Crystal; Symmetry; Theory; Heat of formation [eV/atom]
CoMgO6Zn4; No. 143; PBEsol; -1.53